{"compound": "Li5BiO5", "space_group": "C2/m", "method": "DFT (r2SCAN)", "remark": "has imaginary modes", "most imaginary phonon frequency [cm-1]": -106, "highest phonon frequency [cm-1]": 751, "highest longitudinal phonon frequency at gamma [cm-1]": 751}